Relaxed structures from a DFT study of the reaction N-H* + Ga(NMe2)3 → N-Ga(NMe2)2* + HNMe2 (first ligand exchange) on β-Si3N4(0001) with 6.0 NH2 and 6.0 NH per nm²

They can include metastable forms, forms that only their symmetry keeps from distorting, and reference structures, such as a clean host or a free molecule. Many lattices were held, and may come from another functional. Learned potentials proposed many of the starting structures, and made any amorphous part.

A slab (6 C, 1 Ga, 63 H, 72 N and 45 Si atoms), relaxed in r2SCAN+rVV10 with the first 60 atoms held:
187
Lattice="13.1581 0 0 -6.5791 11.3953 0 0 0 25" pbc="T T F"
H 10.907 0.976 6
H 6.859 1.361 6
H 1.971 1.461 6
H 4.328 4.775 6
H 0.28 5.159 6
H 8.55 5.26 6
H -2.251 8.573 6
H 6.859 8.958 6
H 1.971 9.058 6
H 4.546 1.866 6.36
H -0.657 2.727 6.36
H 9.268 3.005 6.359
H -2.033 5.664 6.36
H 5.922 6.525 6.36
H 2.69 6.803 6.359
H 4.546 9.463 6.36
H -0.657 10.323 6.36
H -3.89 10.602 6.359
N 8.772 0 7.197
Si 10.487 0.212 7.197
Si 7.731 1.378 7.197
Si 1.52 2.207 7.197
N -0.203 2.392 7.197
N 4.609 2.426 7.197
N 8.752 2.779 7.197
N 2.193 3.798 7.197
Si 3.908 4.011 7.197
Si 1.152 5.177 7.197
Si 8.099 6.006 7.197
N -1.97 6.225 7.197
N 6.376 6.19 7.197
N 2.173 6.577 7.197
N -4.386 7.597 7.197
Si -2.672 7.809 7.197
Si 7.731 8.975 7.197
Si 1.52 9.804 7.197
N -0.203 9.989 7.197
N 4.609 10.023 7.197
N -4.406 10.375 7.197
N 4.386 0 8.649
N 10.985 1.02 8.649
N 1.97 1.372 8.649
N 6.782 1.406 8.649
Si 5.059 1.591 8.649
Si -1.152 2.42 8.649
Si 9.251 3.586 8.649
N -2.193 3.798 8.649
N 4.406 4.818 8.649
N 0.203 5.205 8.649
N 8.549 5.171 8.649
Si -1.52 5.39 8.649
Si 5.427 6.218 8.649
Si 2.672 7.384 8.649
N 4.386 7.597 8.649
N -2.173 8.617 8.649
N 1.97 8.969 8.649
N 6.782 9.003 8.649
Si 5.059 9.188 8.649
Si -1.152 10.017 8.649
Si -3.908 11.183 8.649
N 8.774 -0.001 10.122
Si 10.491 0.2 10.096
Si 7.736 1.385 10.101
Si 1.508 2.208 10.099
N -0.218 2.39 10.094
N 4.618 2.413 10.094
N 8.764 2.789 10.101
N 2.194 3.797 10.128
Si 3.914 3.999 10.102
Si 1.162 5.189 10.1
Si 8.085 6.009 10.102
N -1.962 6.213 10.094
N 6.359 6.191 10.096
N 2.183 6.59 10.094
N -4.387 7.598 10.129
Si -2.665 7.799 10.102
Si 7.737 8.987 10.102
Si 1.503 9.805 10.099
N -0.221 9.99 10.094
N 4.622 10.013 10.1
N -4.399 10.388 10.093
N 1.951 1.372 11.549
N 1.95 8.977 11.545
N 10.987 1.008 11.554
N 6.791 1.4 11.551
Si 5.074 1.585 11.554
Si -1.157 2.412 11.554
Si 9.251 3.606 11.556
N 4.408 4.804 11.554
N 0.218 5.21 11.552
N 8.54 5.182 11.557
Si -1.499 5.389 11.553
Si 5.41 6.21 11.555
Si 2.662 7.407 11.557
N -2.167 8.599 11.555
N 6.796 9.015 11.56
Si 5.079 9.188 11.565
Si -1.161 10.006 11.559
Si -3.912 11.195 11.555
N -2.195 11.394 11.648
N -2.186 3.802 11.653
N 4.384 7.604 11.655
N -0.155 2.415 12.945
N 4.564 2.453 12.933
N 8.744 2.722 12.926
N 6.416 6.212 12.936
N -2.007 6.255 12.937
N 2.166 6.52 12.93
N -0.158 10.006 12.941
N -4.408 10.319 12.935
Si 10.442 0.208 12.986
Si 7.709 1.363 13.023
Si 1.55 2.201 13.014
Si 3.898 4.027 13.019
Si 1.148 5.158 13.014
Si 8.108 6.014 13.014
Si -2.676 7.827 13.021
Si 7.726 8.956 13.023
Si 1.534 9.79 13.025
N 4.582 10.062 12.963
N 8.761 0 13.152
N 2.193 3.793 13.174
N -4.378 7.594 13.177
H 4.135 1.82 13.613
H -0.449 3.15 13.594
H -2.377 5.614 13.637
H 2.908 6.504 13.629
H 6.079 6.888 13.623
H 4.124 9.418 13.616
H -3.652 10.286 13.621
H -0.495 10.661 13.647
H 9.061 3.124 13.8
H 12.019 1.121 14.41
N 2.133 1.368 14.405
H 10.691 2.03 14.369
N 4.327 4.928 14.427
N 0.139 5.069 14.42
N 8.627 5.184 14.446
N -2.242 8.726 14.425
N 6.731 8.865 14.428
N 2.14 8.984 14.389
N 10.998 1.06 14.467
N 6.749 1.332 14.451
H 6.038 2.052 14.507
H 1.806 0.425 14.567
H 5.302 5.145 14.577
H -0.491 5.844 14.583
H 1.85 8.049 14.623
H -1.267 8.936 14.59
H 6.052 9.595 14.591
H 8.08 4.406 14.794
H 8.835 5.809 15.214
H 2.461 9.554 15.182
H 7.347 1.371 15.273
H 2.101 1.91 15.258
H 3.876 4.628 15.281
H 0.636 4.823 15.268
H -2.727 8.492 15.28
H 7.213 8.615 15.282
H -0.142 2.245 15.938
H 10.795 3.568 16.071
Ga 10.435 0.719 16.431
N 9.248 2.216 16.612
H 3.874 8.394 16.56
N 3.173 10.384 16.719
H 5.134 9.629 16.782
C 10.047 3.41 16.858
H 9.403 4.301 16.879
H 1.106 10.756 16.871
C -0.098 1.933 16.987
C 4.12 9.341 17.071
H 0.937 1.603 17.188
H 1.581 9.097 17.2
N 12.122 0.877 17.268
C 1.882 10.147 17.341
H 7.557 1.295 17.493
C 8.214 2.154 17.636
H -0.259 2.84 17.603
H 7.586 3.058 17.595
H 10.584 3.385 17.824
H 4.137 9.127 18.154
H 1.87 10.341 18.428
C 12.156 0.539 18.676
H 8.613 2.096 18.667
H 4.824 11.177 18.912
H -0.02 0.131 18.969
H 11.969 1.411 19.332

A slab (6 C, 1 Ga, 63 H, 72 N and 45 Si atoms), relaxed in r2SCAN+rVV10 with the first 60 atoms held:
187
Lattice="13.1581 0 0 -6.5791 11.3953 0 0 0 25" pbc="T T F"
H 10.907 0.976 6
H 6.859 1.361 6
H 1.971 1.461 6
H 4.328 4.775 6
H 0.28 5.159 6
H 8.55 5.26 6
H -2.251 8.573 6
H 6.859 8.958 6
H 1.971 9.058 6
H 4.546 1.866 6.36
H -0.657 2.727 6.36
H 9.268 3.005 6.359
H -2.033 5.664 6.36
H 5.922 6.525 6.36
H 2.69 6.803 6.359
H 4.546 9.463 6.36
H -0.657 10.323 6.36
H -3.89 10.602 6.359
N 8.772 0 7.197
Si 10.487 0.212 7.197
Si 7.731 1.378 7.197
Si 1.52 2.207 7.197
N -0.203 2.392 7.197
N 4.609 2.426 7.197
N 8.752 2.779 7.197
N 2.193 3.798 7.197
Si 3.908 4.011 7.197
Si 1.152 5.177 7.197
Si 8.099 6.006 7.197
N -1.97 6.225 7.197
N 6.376 6.19 7.197
N 2.173 6.577 7.197
N -4.386 7.597 7.197
Si -2.672 7.809 7.197
Si 7.731 8.975 7.197
Si 1.52 9.804 7.197
N -0.203 9.989 7.197
N 4.609 10.023 7.197
N -4.406 10.375 7.197
N 4.386 0 8.649
N 10.985 1.02 8.649
N 1.97 1.372 8.649
N 6.782 1.406 8.649
Si 5.059 1.591 8.649
Si -1.152 2.42 8.649
Si 9.251 3.586 8.649
N -2.193 3.798 8.649
N 4.406 4.818 8.649
N 0.203 5.205 8.649
N 8.549 5.171 8.649
Si -1.52 5.39 8.649
Si 5.427 6.218 8.649
Si 2.672 7.384 8.649
N 4.386 7.597 8.649
N -2.173 8.617 8.649
N 1.97 8.969 8.649
N 6.782 9.003 8.649
Si 5.059 9.188 8.649
Si -1.152 10.017 8.649
Si -3.908 11.183 8.649
N 8.774 0.003 10.127
Si 10.496 0.203 10.112
Si 7.739 1.39 10.105
Si 1.504 2.209 10.1
N -0.221 2.389 10.096
N 4.623 2.412 10.099
N 8.759 2.794 10.095
N 2.195 3.798 10.128
Si 3.916 3.996 10.103
Si 1.161 5.189 10.1
Si 8.083 6.007 10.097
N -1.962 6.212 10.094
N 6.359 6.19 10.093
N 2.181 6.589 10.092
N 8.769 7.597 10.128
Si -2.668 7.796 10.099
Si 7.737 8.988 10.102
Si 1.51 9.808 10.099
N -0.217 9.994 10.092
N 4.618 10.011 10.094
N -4.397 10.389 10.094
N -2.177 8.603 11.55
N 1.95 8.975 11.545
Si -1.166 10.005 11.544
N 4.389 0.003 11.649
N 10.993 0.993 11.575
N 1.955 1.378 11.552
N 6.804 1.424 11.57
Si 5.085 1.588 11.563
Si -1.164 2.399 11.56
Si 9.251 3.604 11.552
N -2.189 3.797 11.647
N 4.419 4.796 11.558
N 0.218 5.215 11.554
N 8.533 5.177 11.551
Si -1.5 5.383 11.552
Si 5.412 6.209 11.552
Si 2.662 7.405 11.553
N 4.382 7.596 11.64
N 6.794 9.02 11.555
Si 5.071 9.184 11.554
Si -3.909 11.202 11.551
N -0.149 2.431 12.939
N 8.77 2.729 12.939
N 6.42 6.234 12.93
N -2.016 6.251 12.932
N 2.177 6.515 12.929
N -0.155 9.991 12.916
N 4.559 10.036 12.939
N -4.4 10.325 12.933
Si 7.753 1.359 13.029
Si 1.544 2.208 13.016
N 4.57 2.447 12.954
Si 3.905 4.025 13.022
Si 1.15 5.156 13.014
Si 8.113 6.023 13.001
Si -2.679 7.824 13.011
Si 7.722 8.97 13.018
Si 1.541 9.791 13.026
Si 10.484 0.219 13.064
N 2.201 3.795 13.182
N -4.384 7.609 13.179
N 2.193 11.382 13.172
H 4.104 1.817 13.612
H 9.544 2.663 13.603
H -0.472 3.138 13.603
H -2.439 5.621 13.614
H 2.933 6.477 13.613
H 6.083 6.915 13.611
H 4.157 9.392 13.62
H -3.659 10.313 13.631
H -0.626 10.397 13.713
N 2.118 1.366 14.415
H 11.91 1.375 14.401
N 4.346 4.934 14.425
N 0.141 5.077 14.42
N 8.663 5.184 14.406
N -2.208 8.697 14.439
N 6.726 8.912 14.428
N 2.033 8.978 14.429
N 10.945 1.062 14.479
N 6.908 1.503 14.55
H 6.102 2.123 14.489
H 8.331 4.233 14.51
H 6.056 9.662 14.544
H 1.75 0.435 14.562
H 5.325 5.152 14.552
H -0.522 5.829 14.553
H 1.851 8.002 14.587
H -1.217 8.704 14.649
H 6.603 0.629 14.964
H 2.48 9.494 15.193
H 2.044 1.909 15.267
H 3.923 4.616 15.287
H 0.636 4.867 15.278
H 8.55 5.714 15.26
H -2.731 8.415 15.26
H 7.22 8.728 15.291
H 10.393 3.491 15.757
H 8.404 2.106 15.929
H -0.208 2.309 16.047
Ga 10.521 0.635 16.258
N 9.095 2.111 16.7
C 9.869 3.367 16.706
H 3.902 8.355 16.675
N 3.208 10.354 16.734
H 5.169 9.594 16.775
H 9.212 4.225 16.874
H 1.157 10.762 16.905
C -0.169 1.994 17.095
C 4.163 9.332 17.118
H 1.601 9.092 17.217
H 0.836 1.568 17.279
N 11.947 1.054 17.394
C 1.927 10.135 17.363
H 10.602 3.31 17.513
H -0.229 2.913 17.715
H 7.648 1.169 17.915
C 8.373 1.976 17.975
H 7.849 2.906 18.225
H 4.22 9.186 18.211
H 1.926 10.32 18.454
C 11.953 0.653 18.776
H 9.088 1.752 18.771
H 4.547 11.362 18.982
H 12.889 0.136 19.055
H 11.854 1.513 19.469

A slab (6 C, 1 Ga, 63 H, 72 N and 45 Si atoms), relaxed in r2SCAN+rVV10 with the first 60 atoms held:
187
Lattice="13.1581 0 0 -6.5791 11.3953 0 0 0 25" pbc="T T F"
H 10.907 0.976 6
H 6.859 1.361 6
H 1.971 1.461 6
H 4.328 4.775 6
H 0.28 5.159 6
H 8.55 5.26 6
H -2.251 8.573 6
H 6.859 8.958 6
H 1.971 9.058 6
H 4.546 1.866 6.36
H -0.657 2.727 6.36
H 9.269 3.005 6.359
H -2.033 5.664 6.36
H 5.922 6.525 6.36
H 2.689 6.803 6.359
H 4.546 9.463 6.36
H -0.657 10.323 6.36
H -3.89 10.602 6.359
N 8.772 0 7.197
Si 10.487 0.212 7.197
Si 7.731 1.379 7.197
Si 1.52 2.207 7.197
N -0.203 2.392 7.197
N 4.609 2.426 7.197
N 8.752 2.779 7.197
N 2.193 3.798 7.197
Si 3.908 4.011 7.197
Si 1.152 5.177 7.197
Si 8.099 6.006 7.197
N -1.97 6.225 7.197
N 6.376 6.191 7.197
N 2.173 6.577 7.197
N -4.386 7.597 7.197
Si -2.672 7.809 7.197
Si 7.731 8.975 7.197
Si 1.52 9.804 7.197
N -0.203 9.989 7.197
N 4.609 10.023 7.197
N -4.406 10.375 7.197
N 4.386 0 8.649
N 10.985 1.02 8.649
N 1.97 1.372 8.649
N 6.783 1.406 8.649
Si 5.059 1.591 8.649
Si -1.152 2.42 8.649
Si 9.251 3.586 8.649
N -2.193 3.799 8.649
N 4.406 4.818 8.649
N 0.203 5.205 8.649
N 8.549 5.171 8.649
Si -1.52 5.389 8.649
Si 5.427 6.218 8.649
Si 2.672 7.384 8.649
N 4.386 7.597 8.649
N -2.173 8.617 8.649
N 1.97 8.969 8.649
N 6.782 9.003 8.649
Si 5.059 9.188 8.649
Si -1.152 10.017 8.649
Si -3.908 11.183 8.649
N 8.77 0 10.115
Si 10.489 0.207 10.098
Si 7.739 1.392 10.099
Si 1.506 2.208 10.102
N -0.218 2.394 10.095
N 4.616 2.409 10.096
N 8.759 2.794 10.094
N 2.193 3.798 10.126
Si 3.914 3.995 10.099
Si 1.158 5.187 10.102
Si 8.088 6.008 10.1
N -1.959 6.213 10.095
N 6.362 6.189 10.094
N 2.182 6.589 10.092
N -4.385 7.597 10.123
Si -2.665 7.797 10.101
Si 7.74 8.986 10.101
Si 1.506 9.807 10.093
N -0.219 9.984 10.1
N 4.612 10.01 10.1
N -4.4 10.391 10.096
N 10.971 1.022 11.542
Si 2.675 7.396 11.548
N 1.966 8.974 11.546
N 1.958 1.38 11.556
N 6.795 1.414 11.551
Si 5.079 1.582 11.558
Si -1.164 2.411 11.556
Si 9.248 3.605 11.555
N -2.191 3.805 11.649
N 4.41 4.797 11.553
N 0.219 5.223 11.558
N 8.533 5.178 11.552
Si -1.502 5.391 11.559
Si 5.418 6.199 11.551
N 4.392 7.592 11.647
N -2.175 8.599 11.554
N 6.798 9.003 11.559
Si 5.079 9.184 11.555
Si -1.163 9.995 11.566
Si -3.909 11.202 11.556
N -2.188 11.389 11.655
N -0.159 2.406 12.94
N 4.586 2.449 12.943
N 8.741 2.741 12.936
N 6.425 6.206 12.934
N -2.004 6.261 12.941
N 2.191 6.523 12.943
N 4.59 10.074 12.933
N -4.413 10.335 12.942
Si 10.485 0.246 13.016
Si 7.724 1.371 13.012
Si 1.538 2.208 13.022
Si 3.904 4.011 13.015
Si 1.145 5.159 13.022
Si 8.123 6.002 13.019
Si -2.677 7.829 13.026
Si 7.74 8.961 13.012
Si 1.537 9.843 12.977
N -0.153 9.972 12.954
N 8.781 0.008 13.113
N 2.197 3.8 13.172
N 8.769 7.592 13.163
H 4.189 1.82 13.642
H 9.494 2.69 13.626
H -0.51 3.059 13.641
H -2.402 5.628 13.635
H 2.984 6.401 13.579
H -3.642 10.272 13.612
H 6.02 6.789 13.661
H -0.519 10.584 13.684
H 4.961 9.649 13.777
H 1.774 7.968 14.297
N 10.846 1.12 14.441
N 2.117 1.393 14.428
N 4.335 4.923 14.416
N 0.156 5.107 14.434
N 8.681 5.189 14.431
N -2.305 8.743 14.429
N 2.055 8.949 14.433
H 3.076 8.923 14.374
N 6.787 1.257 14.454
N 6.764 8.979 14.465
H 1.85 0.429 14.57
H 8.389 4.238 14.603
H 5.317 5.055 14.616
H -0.501 5.866 14.563
H 11.799 1.337 14.693
H 6.15 2.01 14.675
H -1.36 8.876 14.786
H 6.589 9.896 14.86
H 10.271 0.826 15.231
H 7.12 8.381 15.201
H -2.926 8.531 15.199
H 7.367 1.006 15.25
H 2.072 1.926 15.286
H 3.821 4.688 15.255
H 0.675 4.943 15.289
H 8.731 5.735 15.279
H 3.977 7.479 15.664
Ga 1.657 9.362 16.398
H 4.412 10.189 16.377
H -0.802 11.186 16.411
N -0.206 9.179 16.616
C 3.843 7.41 16.749
N 2.515 11.044 16.749
H -1.655 7.655 16.836
H -2.11 10.064 16.757
H 3.99 6.347 17.013
H 0.034 7.135 17.035
C -1.057 10.292 16.986
C 3.899 10.792 17.136
H 11.035 0.344 17.233
N 2.542 7.866 17.166
C -0.669 7.95 17.233
H 4.682 7.96 17.224
H 7.438 0.72 17.507
C 8.484 0.516 17.746
H 9.01 1.483 17.787
H 4 10.262 18.1
H -1.015 10.54 18.062
H -0.787 8.033 18.329
C 2.406 7.73 18.601
H 8.51 0.1 18.771
H 2.456 6.672 18.91
H 1.445 8.125 18.944
H 3.201 8.257 19.164

A slab (6 C, 1 Ga, 63 H, 72 N and 45 Si atoms), relaxed in r2SCAN+rVV10 with the first 60 atoms held:
187
Lattice="13.1581 0 0 -6.5791 11.3953 0 0 0 25" pbc="T T F"
H 10.907 0.976 6
H 6.859 1.361 6
H 1.971 1.461 6
H 4.328 4.775 6
H 0.28 5.159 6
H 8.55 5.26 6
H -2.251 8.573 6
H 6.859 8.958 6
H 1.971 9.058 6
H 4.546 1.866 6.36
H -0.657 2.727 6.36
H 9.269 3.005 6.359
H -2.033 5.664 6.36
H 5.922 6.525 6.36
H 2.689 6.803 6.359
H 4.546 9.463 6.36
H -0.657 10.323 6.36
H -3.89 10.602 6.359
N 8.772 0 7.197
Si 10.487 0.212 7.197
Si 7.731 1.379 7.197
Si 1.52 2.207 7.197
N -0.203 2.392 7.197
N 4.609 2.426 7.197
N 8.752 2.779 7.197
N 2.193 3.798 7.197
Si 3.908 4.011 7.197
Si 1.152 5.177 7.197
Si 8.099 6.006 7.197
N -1.97 6.225 7.197
N 6.376 6.191 7.197
N 2.173 6.577 7.197
N -4.386 7.597 7.197
Si -2.672 7.809 7.197
Si 7.731 8.975 7.197
Si 1.52 9.804 7.197
N -0.203 9.989 7.197
N 4.609 10.023 7.197
N -4.406 10.375 7.197
N 4.386 0 8.649
N 10.985 1.02 8.649
N 1.97 1.372 8.649
N 6.783 1.406 8.649
Si 5.059 1.591 8.649
Si -1.152 2.42 8.649
Si 9.251 3.586 8.649
N -2.193 3.799 8.649
N 4.406 4.818 8.649
N 0.203 5.205 8.649
N 8.549 5.171 8.649
Si -1.52 5.389 8.649
Si 5.427 6.218 8.649
Si 2.672 7.384 8.649
N 4.386 7.597 8.649
N -2.173 8.617 8.649
N 1.97 8.969 8.649
N 6.782 9.003 8.649
Si 5.059 9.188 8.649
Si -1.152 10.017 8.649
Si -3.908 11.183 8.649
Si 10.49 0.205 10.101
Si 7.74 1.392 10.099
Si 1.505 2.207 10.102
N -0.219 2.391 10.093
N 4.617 2.411 10.094
N 8.761 2.793 10.094
N 2.191 3.798 10.127
Si 3.912 3.995 10.099
Si 1.157 5.187 10.099
Si 8.087 6.006 10.102
N -1.963 6.213 10.092
N 6.361 6.189 10.094
N 2.179 6.59 10.093
N -4.385 7.597 10.128
Si -2.664 7.798 10.102
Si 7.74 8.986 10.101
Si 1.506 9.806 10.096
N -0.219 9.983 10.099
N 4.612 10.009 10.101
N -4.397 10.389 10.096
N 2.192 11.394 10.121
N 6.8 1.419 11.546
N 0.212 5.222 11.549
N 10.974 1.016 11.551
N 1.956 1.377 11.554
Si 5.084 1.589 11.558
Si -1.165 2.41 11.554
Si 9.245 3.599 11.559
N -2.194 3.8 11.647
N 4.403 4.803 11.551
N 8.529 5.173 11.555
Si -1.508 5.386 11.554
Si 5.416 6.2 11.552
Si 2.668 7.393 11.552
N -2.169 8.598 11.559
N 1.958 8.972 11.554
N 6.797 9.005 11.557
Si 5.077 9.178 11.556
Si -1.161 9.999 11.565
Si -3.905 11.202 11.555
N 4.386 7.589 11.651
N -2.184 11.393 11.655
N -0.158 2.419 12.933
N 4.563 2.462 12.93
N 8.743 2.731 12.942
N 6.42 6.207 12.936
N -2.02 6.253 12.934
N 2.17 6.523 12.943
N 4.565 10.058 12.926
N -4.407 10.329 12.936
Si 10.484 0.239 13.023
Si 7.712 1.372 13.026
Si 1.538 2.208 13.018
Si 3.892 4.024 13.013
Si 1.131 5.155 13.014
Si 8.116 5.999 13.021
Si -2.687 7.822 13.022
Si 7.734 8.963 13.013
Si 1.539 9.843 12.986
N -0.156 9.992 12.963
N 8.778 0.008 13.15
N 2.188 3.802 13.174
N 8.765 7.591 13.175
H 4.178 1.828 13.63
H 9.479 2.697 13.649
H -0.494 3.102 13.615
H -2.428 5.615 13.619
H 2.955 6.409 13.591
H 6.047 6.845 13.636
H -3.652 10.28 13.622
H -0.483 10.71 13.616
H 4.776 9.59 13.8
N 6.714 1.251 14.393
N 2.107 1.385 14.425
N 4.32 4.943 14.42
N 0.117 5.072 14.405
N 8.676 5.178 14.428
H 1.566 8.012 14.398
N -2.268 8.73 14.426
H 3.005 8.734 14.364
N 6.756 8.934 14.447
N 10.936 1.086 14.451
H 11.915 1.339 14.512
N 2.007 8.934 14.464
H 1.813 0.429 14.567
H 6.051 1.969 14.631
H 8.368 4.23 14.598
H 5.307 5.095 14.585
H -0.541 5.825 14.554
H -1.296 8.957 14.584
H 6.373 9.803 14.799
H 7.038 0.676 15.181
H 7.187 8.433 15.213
H 10.664 0.55 15.273
H 2.056 1.92 15.282
H 3.856 4.637 15.267
H 0.604 4.849 15.262
H 8.708 5.722 15.279
H -2.719 8.437 15.282
H 2.086 6.582 15.935
H 4.31 7.883 16.084
Ga 1.985 9.577 16.431
H -1.285 11.349 16.533
N 3.869 9.892 16.618
H -0.806 9.649 16.75
N 0.797 11.01 16.716
H 8.694 1.246 16.912
C 4.527 8.616 16.872
H 5.618 8.748 16.901
C 1.791 6.692 16.984
C -0.578 10.676 17.048
H 7.006 1.62 17.226
H 1.006 5.94 17.186
N 1.31 8.02 17.265
C 7.781 0.85 17.363
H 10.459 0.427 17.486
H 2.664 6.399 17.601
C 4.311 10.832 17.639
H 5.407 10.941 17.603
H 4.237 8.159 17.836
H -0.786 10.753 18.129
H 7.942 0.749 18.451
C 0.988 8.151 18.67
H 4.061 10.518 18.67
H 0.677 9.172 18.905
H 0.161 7.479 18.957
H 1.84 7.902 19.332

A slab (6 C, 1 Ga, 63 H, 72 N and 45 Si atoms), relaxed in r2SCAN+rVV10 with the first 60 atoms held:
187
Lattice="13.1581 0 0 -6.5791 11.3953 0 0 0 25" pbc="T T F"
H 10.907 0.976 6
H 6.859 1.361 6
H 1.971 1.461 6
H 4.328 4.775 6
H 0.28 5.159 6
H 8.55 5.26 6
H -2.251 8.573 6
H 6.859 8.958 6
H 1.971 9.058 6
H 4.546 1.866 6.36
H -0.657 2.727 6.36
H 9.269 3.005 6.359
H -2.033 5.664 6.36
H 5.922 6.525 6.36
H 2.689 6.803 6.359
H 4.546 9.463 6.36
H -0.657 10.323 6.36
H -3.89 10.602 6.359
N 8.772 0 7.197
Si 10.487 0.212 7.197
Si 7.731 1.379 7.197
Si 1.52 2.207 7.197
N -0.203 2.392 7.197
N 4.609 2.426 7.197
N 8.752 2.779 7.197
N 2.193 3.798 7.197
Si 3.908 4.011 7.197
Si 1.152 5.177 7.197
Si 8.099 6.006 7.197
N -1.97 6.225 7.197
N 6.376 6.191 7.197
N 2.173 6.577 7.197
N -4.386 7.597 7.197
Si -2.672 7.809 7.197
Si 7.731 8.975 7.197
Si 1.52 9.804 7.197
N -0.203 9.989 7.197
N 4.609 10.023 7.197
N -4.406 10.375 7.197
N 4.386 0 8.649
N 10.985 1.02 8.649
N 1.97 1.372 8.649
N 6.783 1.406 8.649
Si 5.059 1.591 8.649
Si -1.152 2.42 8.649
Si 9.251 3.586 8.649
N -2.193 3.799 8.649
N 4.406 4.818 8.649
N 0.203 5.205 8.649
N 8.549 5.171 8.649
Si -1.52 5.389 8.649
Si 5.427 6.218 8.649
Si 2.672 7.384 8.649
N 4.386 7.597 8.649
N -2.173 8.617 8.649
N 1.97 8.969 8.649
N 6.782 9.003 8.649
Si 5.059 9.188 8.649
Si -1.152 10.017 8.649
Si -3.908 11.183 8.649
N 8.77 0 10.119
Si 10.489 0.207 10.102
Si 7.738 1.393 10.102
Si 1.505 2.208 10.102
N -0.219 2.392 10.095
N 4.616 2.41 10.094
N 8.761 2.793 10.093
N 2.191 3.799 10.127
Si 3.912 3.995 10.099
Si 1.158 5.188 10.103
Si 8.088 6.006 10.101
N -1.961 6.212 10.094
N 6.362 6.189 10.092
N 2.179 6.592 10.094
N -4.385 7.597 10.125
Si -2.665 7.795 10.099
Si 7.74 8.986 10.1
Si 1.508 9.808 10.095
N -0.218 9.984 10.098
N 4.61 10.01 10.099
N -4.399 10.391 10.096
Si 5.417 6.199 11.549
N 10.974 1.015 11.551
N 1.954 1.381 11.557
N 6.799 1.42 11.552
Si 5.084 1.586 11.557
Si -1.166 2.409 11.557
Si 9.247 3.6 11.557
N -2.192 3.802 11.647
N 4.407 4.8 11.551
N 0.217 5.228 11.558
N 8.532 5.175 11.552
Si -1.504 5.386 11.556
Si 2.671 7.398 11.551
N 4.389 7.59 11.643
N -2.172 8.598 11.552
N 1.958 8.975 11.555
N 6.796 9.004 11.555
Si 5.075 9.179 11.552
Si -1.166 9.998 11.557
Si -3.911 11.204 11.555
N -2.189 11.392 11.655
N -0.159 2.418 12.938
N 4.558 2.451 12.932
N 8.742 2.738 12.938
N 6.422 6.209 12.931
N -2.013 6.253 12.938
N 2.184 6.532 12.947
N 4.564 10.055 12.926
N -4.412 10.33 12.936
Si 10.488 0.241 13.03
Si 7.721 1.374 13.032
Si 1.536 2.215 13.02
Si 3.898 4.02 13.013
Si 1.14 5.167 13.025
Si 8.117 5.996 13.019
Si -2.685 7.82 13.014
Si 7.738 8.957 13.007
Si 1.536 9.848 12.987
N -0.159 9.984 12.952
N 8.778 0.009 13.137
N 2.192 3.808 13.177
N 8.768 7.587 13.167
H 4.135 1.821 13.615
H -0.508 3.077 13.636
H -2.421 5.618 13.626
H 2.977 6.416 13.583
H 6.032 6.814 13.648
H -3.65 10.273 13.616
H 9.473 2.706 13.65
H -0.53 10.623 13.653
H 4.87 9.604 13.781
N 2.114 1.393 14.426
N 4.345 4.927 14.417
N 0.148 5.113 14.434
N 8.669 5.18 14.432
H 1.605 8.021 14.41
N -2.283 8.74 14.411
H 2.993 8.837 14.437
N 6.762 8.952 14.449
N 10.908 1.078 14.462
N 6.791 1.334 14.452
N 1.981 8.973 14.489
H 1.822 0.436 14.567
H 11.88 1.314 14.603
H 6.007 1.949 14.596
H 8.362 4.233 14.607
H 5.334 5.052 14.585
H -0.521 5.861 14.56
H -1.32 8.966 14.614
H 6.486 9.86 14.805
H 6.828 0.562 15.106
H 7.176 8.427 15.21
H 10.497 0.61 15.281
H 2.054 1.929 15.283
H 3.872 4.634 15.264
H 0.658 4.945 15.292
H 8.702 5.729 15.28
H -2.772 8.472 15.254
H 2.774 6.79 15.75
H 4.501 9.008 16.027
Ga 1.75 9.586 16.468
H 5.419 10.366 16.704
N 3.328 10.629 16.724
C 2.615 6.791 16.831
H -0.855 8.541 16.839
C 4.495 9.771 16.813
N 0.086 10.427 16.76
H -1.964 9.943 16.876
H 7.281 1.03 17.075
H 2.188 5.804 17.093
H 5.55 0.748 17.246
N 1.742 7.857 17.244
C -0.988 9.559 17.214
H 3.618 6.825 17.305
C 6.545 0.312 17.437
H 9.146 0.919 17.742
C 9.962 0.201 17.809
H 10.904 0.772 17.755
H 4.577 9.237 17.779
H -1.04 9.494 18.316
H 6.651 0.232 18.535
C 1.575 7.846 18.682
H 3.352 11.136 18.814
H 1.077 6.923 19.023
H 0.959 8.689 19.009
H 2.536 7.907 19.23
